The Clᵢ defect in hexagonal La₂O₃ (P-3m1, No. 164) was studied in r2SCAN (remark: the spin is unsure; a lower state may be missing; the guest may have taken a host atom's site; this charge state isn't settled), where its μ_Cl in the PAW sphere at defect charge state q = +2 equals 0.00 μ_B and its μ_Cl in the PAW sphere at defect charge state q = 0 equals 0.01 μ_B.